Calculated properties

monoclinic Na2Co2MnO6 (space group No. 12) by r²SCAN+U => conduction-band effective mass 2.60 m₀